DFT results

Compound & System & Functional & Remark & Result \\
\hline
hexagonal close-packed Ru(11$\bar{2}$0) with one Ta adsorbate per cell & 80 Å² surface cell & PBEsol + Boltzmann transport & the same calculation in r2SCAN missed its lab check & non-specularity 1 − p of electron scattering (0 if specular) 0.758; resistivity increase due to surface scattering times film thickness, per surface, for thick films, averaged over the direction of current flow 5.86 μΩ cm nm; one surface's contribution to (ρ − ρ$_{0}$)d in a thick film with current along [0001] 3.22 μΩ cm nm; one surface's contribution to (ρ − ρ$_{0}$)d in a thick film with current along [1$\bar{1}$00] 8.51 μΩ cm nm; diffuse scattering cross-section per defect, σ$_{diff}$ 11.2 Å²; increase in ρt over the clean surface, normalized to 1 defect per nm² 0.87 μΩ cm nm \\
L10 TiAl(111) with one adsorbed H atom per cell & 111 Å² surface cell & PBEsol + Boltzmann transport & the same calculation in r2SCAN missed its lab check on pure metals & non-specularity 1 − p of electron scattering (0 if specular) 0.861; resistivity increase due to surface scattering times film thickness, per surface, for thick films, averaged over the direction of current flow 15.29 μΩ cm nm; one surface's contribution to (ρ − ρ$_{0}$)d in a thick film with current along [1$\bar{1}$0] 12.77 μΩ cm nm; one surface's contribution to (ρ − ρ$_{0}$)d in a thick film with current along [11$\bar{2}$] 17.82 μΩ cm nm; diffuse scattering cross-section per defect, σ$_{diff}$ 1.8 Å²; increase in ρt over the clean surface, normalized to 1 defect per nm² 0.33 μΩ cm nm \\
D513 Ni2Al3(11-20) roughened by 0.5 monolayer of its own atoms on random lattice sites & mean of 2 samples, 135 Å² surface cell & LAK + Boltzmann transport & the same calculation in r2SCAN missed its lab check on pure metals & non-specularity 1 − p of electron scattering (0 if specular) 0.857; resistivity increase due to surface scattering times film thickness, per surface, for thick films, averaged over the direction of current flow 27.07 μΩ cm nm; one surface's contribution to (ρ − ρ$_{0}$)d in a thick film with current along [0001] 32.49 μΩ cm nm; one surface's contribution to (ρ − ρ$_{0}$)d in a thick film with current along [1$\bar{1}$00] 21.66 μΩ cm nm \\
Cl/Mo(110) (bcc) with one Cl adatom per cell & 112 Å² surface cell & PBEsol + Boltzmann transport & the same calculation in r2SCAN missed its lab check & non-specularity 1 − p of electron scattering (0 if specular) 0.288; resistivity increase due to surface scattering times film thickness, per surface, for thick films, averaged over the direction of current flow 2.95 μΩ cm nm; one surface's contribution to (ρ − ρ$_{0}$)d in a thick film with current along [001] 3.16 μΩ cm nm; one surface's contribution to (ρ − ρ$_{0}$)d in a thick film with current along [1$\bar{1}$0] 2.75 μΩ cm nm; diffuse scattering cross-section per defect, σ$_{diff}$ 20.2 Å²; increase in ρt over the clean surface, normalized to 1 defect per nm² 2.07 μΩ cm nm \\
Si-terminated fluorite NiSi2(111) under a thin melt-quenched SiC layer & layer of 44 atoms per nm², mean of 2 samples, cut with its top layer 0.78 Å above the next (Ni) layer, 151 Å² surface cell & r2SCAN + Boltzmann transport & this method missed its lab check on pure metals; a learned potential made the layer & non-specularity 1 − p of electron scattering (0 if specular) 0.773; slope of film resistivity versus inverse thickness per surface, thick-film limit 23.43 μΩ cm nm \\
Si-terminated fluorite CoSi2(111) with a flat, clean surface & cut with its top layer 1.53 Å above the next (Si) layer, primitive surface cell & r2SCAN + Boltzmann transport & this method missed its lab check on pure metals & non-specularity 1 − p of electron scattering (0 if specular) 0.315; slope of film resistivity versus inverse thickness per surface, thick-film limit 5.94 μΩ cm nm; surface diffuseness 1 − p of the unrelaxed structure (0 = fully specular) 0.309; excess resistivity × film thickness per surface, thick-film limit, assuming completely diffuse surface scattering 18.88 μΩ cm nm \\
Si-terminated C40 VSi2(10-10) with a flat, clean surface & cut with its top layer 0.64 Å above the next (Si) layer, termination variant 1, primitive surface cell & r2SCAN + Boltzmann transport & this method missed its lab check on pure metals & non-specularity 1 − p of electron scattering (0 if specular) 0.327; resistivity increase due to surface scattering times film thickness, per surface, for thick films, averaged over the direction of current flow 9.37 μΩ cm nm; one surface's contribution to (ρ − ρ$_{0}$)d in a thick film with current along [1$\bar{2}$10] 10.58 μΩ cm nm; one surface's contribution to (ρ − ρ$_{0}$)d in a thick film with current along [0001] 8.16 μΩ cm nm; surface diffuseness 1 − p of the unrelaxed structure (0 = fully specular) 0.294; excess resistivity × film thickness per surface, thick-film limit, assuming completely diffuse surface scattering 28.61 μΩ cm nm \\
(111) surface of L1_2 Al$_{3}$Zr with one F adatom per cell & 116 Å² surface cell & r2SCAN + Boltzmann transport & this method missed its lab check on pure metals; a wider cell would probably scatter more & non-specularity 1 − p of electron scattering (0 if specular) 0.564; slope of film resistivity versus inverse thickness per surface, thick-film limit 9.90 μΩ cm nm; diffuse scattering cross-section per defect, σ$_{diff}$ 8.3 Å²; increase in ρt over the clean surface, normalized to 1 defect per nm² 1.46 μΩ cm nm \\
MnP-type NiSi(010) surface with an annealed, randomly deposited Cl coverage of 4.4 nm⁻² & mean of 2 samples, 114 Å² surface cell & LAK + Boltzmann transport & the same calculation in r2SCAN missed its lab check on pure metals & non-specularity 1 − p of electron scattering (0 if specular) 0.728; resistivity increase due to surface scattering times film thickness, per surface, for thick films, averaged over the direction of current flow 15.83 μΩ cm nm; one surface's contribution to (ρ − ρ$_{0}$)d in a thick film with current along [100] 12.58 μΩ cm nm; one surface's contribution to (ρ − ρ$_{0}$)d in a thick film with current along [001] 19.09 μΩ cm nm \\
fcc iridium (100) surface with 7.6 nitrogen atoms per square nanometer, deposited at random sites and annealed & mean of 2 samples, 118 Å² surface cell & PBEsol + Boltzmann transport & the same calculation in r2SCAN missed its lab check & non-specularity 1 − p of electron scattering (0 if specular) 0.858; slope of film resistivity versus inverse thickness per surface, thick-film limit 6.30 μΩ cm nm \\
atomically smooth, adsorbate-free Pd-terminated Pd$_{2}$Si(11$\bar{2}$0) with the Fe$_{2}$P structure & cut with its top layer 0.69 Å above the next (Si) layer, primitive surface cell & LAK + Boltzmann transport & the same calculation in r2SCAN missed its lab check on pure metals & non-specularity 1 − p of electron scattering (0 if specular) 0.266; resistivity increase due to surface scattering times film thickness, per surface, for thick films, averaged over the direction of current flow 8.60 μΩ cm nm; one surface's contribution to (ρ − ρ$_{0}$)d in a thick film with current along [0001] 5.96 μΩ cm nm; one surface's contribution to (ρ − ρ$_{0}$)d in a thick film with current along [1$\bar{1}$00] 11.23 μΩ cm nm; surface diffuseness 1 − p of the unrelaxed structure (0 = fully specular) 0.285; excess resistivity × film thickness per surface, thick-film limit, assuming completely diffuse surface scattering 32.34 μΩ cm nm \\
Al-terminated CsCl-type RuAl(100) with 7.7 O atoms per nm², deposited at random and annealed & mean of 2 samples, 142 Å² surface cell & r2SCAN + Boltzmann transport & this method missed its lab check on pure metals; a wider cell would probably scatter more & non-specularity 1 − p of electron scattering (0 if specular) 0.538; slope of film resistivity versus inverse thickness per surface, thick-film limit 4.49 μΩ cm nm \\
MnP-type RhSi(010) with 7.8 O atoms per nm², deposited at random and annealed & mean of 2 samples, 142 Å² surface cell & PBEsol + Boltzmann transport & the same calculation in r2SCAN missed its lab check on pure metals & non-specularity 1 − p of electron scattering (0 if specular) 0.945; resistivity increase due to surface scattering times film thickness, per surface, for thick films, averaged over the direction of current flow 181.13 μΩ cm nm; one surface's contribution to (ρ − ρ$_{0}$)d in a thick film with current along [100] 311.90 μΩ cm nm; one surface's contribution to (ρ − ρ$_{0}$)d in a thick film with current along [001] 50.44 μΩ cm nm \\
Zr-terminated CrB-type ZrAl(010) with a flat, clean surface & cut with its top layer 0.96 Å above the next (Al) layer, primitive surface cell & LAK + Boltzmann transport & the same calculation in r2SCAN missed its lab check on pure metals & non-specularity 1 − p of electron scattering (0 if specular) 0.091; resistivity increase due to surface scattering times film thickness, per surface, for thick films, averaged over the direction of current flow 1.83 μΩ cm nm; one surface's contribution to (ρ − ρ$_{0}$)d in a thick film with current along [100] 0.31 μΩ cm nm; one surface's contribution to (ρ − ρ$_{0}$)d in a thick film with current along [001] 3.36 μΩ cm nm; surface diffuseness 1 − p of the unrelaxed structure (0 = fully specular) 0.083; excess resistivity × film thickness per surface, thick-film limit, assuming completely diffuse surface scattering 20.25 μΩ cm nm \\
bcc W(110) roughened by a compact island of about half a monolayer of its own atoms & 114 Å² surface cell & PBEsol + Boltzmann transport & the same calculation in r2SCAN missed its lab check & non-specularity 1 − p of electron scattering (0 if specular) 0.732; resistivity increase due to surface scattering times film thickness, per surface, for thick films, averaged over the direction of current flow 9.82 μΩ cm nm; one surface's contribution to (ρ − ρ$_{0}$)d in a thick film with current along [001] 12.05 μΩ cm nm; one surface's contribution to (ρ − ρ$_{0}$)d in a thick film with current along [1$\bar{1}$0] 7.59 μΩ cm nm \\
IrAl(110) (CsCl structure type) with a single F atom adsorbed per surface supercell & 101 Å² surface cell & LAK + Boltzmann transport & the same calculation in r2SCAN missed its lab check on pure metals; a wider cell would probably scatter more & non-specularity 1 − p of electron scattering (0 if specular) 0.296; resistivity increase due to surface scattering times film thickness, per surface, for thick films, averaged over the direction of current flow 14.47 μΩ cm nm; one surface's contribution to (ρ − ρ$_{0}$)d in a thick film with current along [001] 2.38 μΩ cm nm; one surface's contribution to (ρ − ρ$_{0}$)d in a thick film with current along [1$\bar{1}$0] 26.92 μΩ cm nm; diffuse scattering cross-section per defect, σ$_{diff}$ 1.2 Å²; increase in ρt over the clean surface, normalized to 1 defect per nm² 0.58 μΩ cm nm \\
D513 Cu2Al3(11-20) roughened by a half-monolayer strip of its own atoms between two straight steps & steps about 14.2 Å apart, 142 Å² surface cell & PBEsol + Boltzmann transport & the same calculation in r2SCAN missed its lab check on pure metals & non-specularity 1 − p of electron scattering (0 if specular) 0.594; resistivity increase due to surface scattering times film thickness, per surface, for thick films, averaged over the direction of current flow 15.99 μΩ cm nm; per-surface coefficient of the 1/thickness term in thick-film resistivity along [0001], parallel to the step edges 18.72 μΩ cm nm; surface-scattering resistivity × thickness per surface of a thick film, for transport across the steps along [1$\bar{1}$00] 13.25 μΩ cm nm \\
(110) facet of CsCl-type ScAl after random addition of 0.5 ML of native atoms at crystal lattice positions & mean of 2 samples, 128 Å² surface cell & r2SCAN + Boltzmann transport & this method missed its lab check on pure metals; the bare face reconstructs in this cell & non-specularity 1 − p of electron scattering (0 if specular) 0.546; resistivity increase due to surface scattering times film thickness, per surface, for thick films, averaged over the direction of current flow 20.60 μΩ cm nm; one surface's contribution to (ρ − ρ$_{0}$)d in a thick film with current along [001] 22.31 μΩ cm nm; one surface's contribution to (ρ − ρ$_{0}$)d in a thick film with current along [1$\bar{1}$0] 18.94 μΩ cm nm \\
D022 Al3Hf(112) with one adsorbed H atom per cell & 116 Å² surface cell & PBEsol+SOC + Boltzmann transport & the same calculation in r2SCAN missed its lab check on pure metals & non-specularity 1 − p of electron scattering (0 if specular) 0.811; resistivity increase due to surface scattering times film thickness, per surface, for thick films, averaged over the direction of current flow 21.68 μΩ cm nm; one surface's contribution to (ρ − ρ$_{0}$)d in a thick film with current along [11$\bar{1}$] 24.93 μΩ cm nm; one surface's contribution to (ρ − ρ$_{0}$)d in a thick film with current along [1$\bar{1}$0] 18.44 μΩ cm nm; diffuse scattering cross-section per defect, σ$_{diff}$ 10.7 Å²; increase in ρt over the clean surface, normalized to 1 defect per nm² 2.87 μΩ cm nm \\
face-centred cubic iridium (111) with a thin melt-quenched Al$_{2}$O$_{3}$ cap layer & layer of 49 atoms per nm², mean of 2 samples, 102 Å² surface cell & r2SCAN + Boltzmann transport & this method missed its lab check; a learned potential made the layer & non-specularity 1 − p of electron scattering (0 if specular) 0.788; slope of film resistivity versus inverse thickness per surface, thick-film limit 4.62 μΩ cm nm \\
(110)-oriented PtAl$_{2}$ (calcium fluoride structure) with adsorbed carbon at one atom per surface cell & 148 Å² surface cell & LAK + Boltzmann transport & the same calculation in r2SCAN missed its lab check on pure metals & non-specularity 1 − p of electron scattering (0 if specular) 0.638; resistivity increase due to surface scattering times film thickness, per surface, for thick films, averaged over the direction of current flow 9.30 μΩ cm nm; one surface's contribution to (ρ − ρ$_{0}$)d in a thick film with current along [1$\bar{1}$0] 9.16 μΩ cm nm; one surface's contribution to (ρ − ρ$_{0}$)d in a thick film with current along [001] 9.43 μΩ cm nm; diffuse scattering cross-section per defect, σ$_{diff}$ 41.9 Å²; increase in ρt over the clean surface, normalized to 1 defect per nm² 6.10 μΩ cm nm \\
NiAl(110) (CsCl structure type) with a single Ni atom adsorbed per surface supercell & 93 Å² surface cell & PBEsol + Boltzmann transport & the same calculation in r2SCAN missed its lab check on pure metals & non-specularity 1 − p of electron scattering (0 if specular) 0.353; resistivity increase due to surface scattering times film thickness, per surface, for thick films, averaged over the direction of current flow 4.86 μΩ cm nm; one surface's contribution to (ρ − ρ$_{0}$)d in a thick film with current along [001] 4.08 μΩ cm nm; one surface's contribution to (ρ − ρ$_{0}$)d in a thick film with current along [1$\bar{1}$0] 5.63 μΩ cm nm; diffuse scattering cross-section per defect, σ$_{diff}$ 14.9 Å²; increase in ρt over the clean surface, normalized to 1 defect per nm² 2.05 μΩ cm nm \\
atomically smooth, adsorbate-free Al-terminated Ru$_{2}$Al$_{3}$(001) with the Os$_{2}$Al$_{3}$ structure & cut with its top layer 1.26 Å above the next (Ru) layer, primitive surface cell & r2SCAN + Boltzmann transport & this method missed its lab check on pure metals & non-specularity 1 − p of electron scattering (0 if specular) 0.003; slope of film resistivity versus inverse thickness per surface, thick-film limit 0.05 μΩ cm nm; surface diffuseness 1 − p of the unrelaxed structure (0 = fully specular) 0.002; excess resistivity × film thickness per surface, thick-film limit, assuming completely diffuse surface scattering 17.13 μΩ cm nm \\
Al-terminated Os2Al3-type Os2Al3(001) with a flat, clean surface & cut with its top layer 1.26 Å above the next (Os) layer, primitive surface cell & PBEsol + Boltzmann transport & the same calculation in r2SCAN missed its lab check on pure metals & non-specularity 1 − p of electron scattering (0 if specular) 0.006; slope of film resistivity versus inverse thickness per surface, thick-film limit 0.06 μΩ cm nm; surface diffuseness 1 − p of the unrelaxed structure (0 = fully specular) 0.002; excess resistivity × film thickness per surface, thick-film limit, assuming completely diffuse surface scattering 10.18 μΩ cm nm \\